| crystal | space group | method | result |
|---|---|---|---|
| Sr2Pt5Au5 | Pmmm | r²SCAN | interband imaginary permittivity ε″ at 0.5 eV 26; interband imaginary permittivity ε″ at 0.75 eV 19; interband imaginary permittivity ε″ at 1 eV 25; interband imaginary permittivity ε″ at 1.25 eV 35; interband imaginary permittivity ε″ at 1.5 eV 31; interband imaginary permittivity ε″ at 2 eV 21 |
| YPt7Sb2P2 | I4/mmm, no. 139 | r²SCAN | interband imaginary permittivity ε″ at 3 eV 14; interband imaginary permittivity ε″ at 5 eV 7.2 |
| Sc4Ir2Al | R-3m, no. 166 | r²SCAN | interband imaginary permittivity ε″ at 0.5 eV 42; interband imaginary permittivity ε″ at 0.75 eV 33; interband imaginary permittivity ε″ at 1 eV 25; interband imaginary permittivity ε″ at 1.25 eV 23; interband imaginary permittivity ε″ at 1.5 eV 16; interband imaginary permittivity ε″ at 2 eV 13 |
| Fe3Co4Al | P4/mmm, no. 123 | r²SCAN | interband imaginary permittivity ε″ at 3 eV 19; interband imaginary permittivity ε″ at 5 eV 5.1 |
| Ta2Ni5 | Ibam, no. 72 | r²SCAN | interband imaginary permittivity ε″ at 3 eV 21; interband imaginary permittivity ε″ at 5 eV 10 |
| Pd6Cu5Ge | Immm, no. 71 | r²SCAN | interband imaginary permittivity ε″ at 0.5 eV 47; interband imaginary permittivity ε″ at 0.75 eV 41; interband imaginary permittivity ε″ at 1 eV 37; interband imaginary permittivity ε″ at 1.25 eV 33; interband imaginary permittivity ε″ at 1.5 eV 29; interband imaginary permittivity ε″ at 2 eV 16 |
| Rh2Ga | Pnma, no. 62 | r²SCAN | interband imaginary permittivity ε″ at 3 eV 14; interband imaginary permittivity ε″ at 5 eV 6.4 |
| Pd7B3 | P63mc, no. 186 | r²SCAN | interband imaginary permittivity ε″ at 3 eV 11; interband imaginary permittivity ε″ at 5 eV 7.9 |
| PdIn2Sn2 | I41/amd, no. 141 | r²SCAN | interband imaginary permittivity ε″ at 3 eV 9.8; interband imaginary permittivity ε″ at 5 eV 4.3 |
| YPd5P2 | Immm | r²SCAN | interband imaginary permittivity ε″ at 0.5 eV 76; interband imaginary permittivity ε″ at 0.75 eV 41; interband imaginary permittivity ε″ at 1 eV 29; interband imaginary permittivity ε″ at 1.25 eV 26; interband imaginary permittivity ε″ at 1.5 eV 20; interband imaginary permittivity ε″ at 2 eV 13 |
| Sc2AgAu | Fm-3m | r²SCAN | interband imaginary permittivity ε″ at 0.5 eV 75; interband imaginary permittivity ε″ at 0.75 eV 21; interband imaginary permittivity ε″ at 1 eV 8.9; interband imaginary permittivity ε″ at 1.25 eV 5.9; interband imaginary permittivity ε″ at 1.5 eV 6.8; interband imaginary permittivity ε″ at 2 eV 4.9 |
| Er2Pt | Pnma, no. 62 | r²SCAN | interband imaginary permittivity ε″ at 3 eV 8.1; interband imaginary permittivity ε″ at 5 eV 8.8 |
| Mn2CoAl | F-43m, no. 216 | r²SCAN | interband imaginary permittivity ε″ at 0.5 eV 0.21; interband imaginary permittivity ε″ at 0.75 eV 10; interband imaginary permittivity ε″ at 1 eV 22; interband imaginary permittivity ε″ at 1.25 eV 29; interband imaginary permittivity ε″ at 1.5 eV 25; interband imaginary permittivity ε″ at 2 eV 26 |
| Mg2TaRh5B2 | P4/mbm, no. 127 | r²SCAN | interband imaginary permittivity ε″ at 3 eV 17; interband imaginary permittivity ε″ at 5 eV 11 |
| Pa2OsSi2 | Immm, no. 71 | r²SCAN | interband imaginary permittivity ε″ at 0.5 eV 75; interband imaginary permittivity ε″ at 0.75 eV 57; interband imaginary permittivity ε″ at 1 eV 46; interband imaginary permittivity ε″ at 1.25 eV 41; interband imaginary permittivity ε″ at 1.5 eV 31; interband imaginary permittivity ε″ at 2 eV 22 |
| Y6MgRu5 | Immm | r²SCAN | interband imaginary permittivity ε″ at 3 eV 12; interband imaginary permittivity ε″ at 5 eV 8.8 |
| Au6Zn2Ge | C2/m, no. 12 | r²SCAN | interband imaginary permittivity ε″ at 0.5 eV 111; interband imaginary permittivity ε″ at 0.75 eV 81; interband imaginary permittivity ε″ at 1 eV 63; interband imaginary permittivity ε″ at 1.25 eV 39; interband imaginary permittivity ε″ at 1.5 eV 25; interband imaginary permittivity ε″ at 2 eV 14 |
| SrAu2In | R-3m, no. 166 | r²SCAN | interband imaginary permittivity ε″ at 3 eV 6.7; interband imaginary permittivity ε″ at 5 eV 4.1 |
| GdAuPb | F-43m | r²SCAN | interband imaginary permittivity ε″ at 3 eV 15; interband imaginary permittivity ε″ at 5 eV 6.9 |
| LaScSi4 | Pbam, no. 55 | r²SCAN | interband imaginary permittivity ε″ at 0.5 eV 111; interband imaginary permittivity ε″ at 0.75 eV 65; interband imaginary permittivity ε″ at 1 eV 42; interband imaginary permittivity ε″ at 1.25 eV 38; interband imaginary permittivity ε″ at 1.5 eV 33; interband imaginary permittivity ε″ at 2 eV 23 |
| CaAu4InGa2 | R-3m | r²SCAN | interband imaginary permittivity ε″ at 3 eV 7.7; interband imaginary permittivity ε″ at 5 eV 4.0 |
| Hf3WAl8 | R3m | r²SCAN | interband imaginary permittivity ε″ at 3 eV 19; interband imaginary permittivity ε″ at 5 eV 11 |
| CrMnCo2 | P4/mmm, no. 123 | r²SCAN | interband imaginary permittivity ε″ at 3 eV 18; interband imaginary permittivity ε″ at 5 eV 7.1 |
| Ag2Au6Sb | C2/m, no. 12 | r²SCAN | interband imaginary permittivity ε″ at 3 eV 8.2; interband imaginary permittivity ε″ at 5 eV 4.9 |
| Sr2CuAu2 | C2/m, no. 12 | r²SCAN | interband imaginary permittivity ε″ at 0.5 eV 64; interband imaginary permittivity ε″ at 0.75 eV 41; interband imaginary permittivity ε″ at 1 eV 24; interband imaginary permittivity ε″ at 1.25 eV 18; interband imaginary permittivity ε″ at 1.5 eV 15; interband imaginary permittivity ε″ at 2 eV 9.9 |
| Ag3Ni2O4 | P63/mmc, no. 194 | r²SCAN | interband imaginary permittivity ε″ at 3 eV 6.9; interband imaginary permittivity ε″ at 5 eV 5.0 |
| ScNi3B2 | Imma, no. 74 | r²SCAN | interband imaginary permittivity ε″ at 3 eV 12; interband imaginary permittivity ε″ at 5 eV 8.6 |
| Ce2Ir3Be | R-3m | r²SCAN | interband imaginary permittivity ε″ at 3 eV 25; interband imaginary permittivity ε″ at 5 eV 10 |
| Y4NiZn3 | P4/mmm, no. 123 | r²SCAN | interband imaginary permittivity ε″ at 3 eV 12; interband imaginary permittivity ε″ at 5 eV 5.9 |
| NbMnFe4 | F-43m, no. 216 | r²SCAN | interband imaginary permittivity ε″ at 0.5 eV 30; interband imaginary permittivity ε″ at 0.75 eV 49; interband imaginary permittivity ε″ at 1 eV 56; interband imaginary permittivity ε″ at 1.25 eV 44; interband imaginary permittivity ε″ at 1.5 eV 35; interband imaginary permittivity ε″ at 2 eV 34 |
| Hf4AuAl3 | Pmm2, no. 25 | r²SCAN | interband imaginary permittivity ε″ at 3 eV 13; interband imaginary permittivity ε″ at 5 eV 10 |
| Sc2Pt3Cu4 | C2/m, no. 12 | r²SCAN | interband imaginary permittivity ε″ at 0.5 eV 51; interband imaginary permittivity ε″ at 0.75 eV 44; interband imaginary permittivity ε″ at 1 eV 34; interband imaginary permittivity ε″ at 1.25 eV 22; interband imaginary permittivity ε″ at 1.5 eV 18; interband imaginary permittivity ε″ at 2 eV 17 |